Computed values

Calculations on AgCuO in Cmme (at 10 GPa) with PET-OMAD-S (machine-learned potential) yield a lowest zone-center optical phonon frequency (negative if imaginary) of -88.00 1/cm.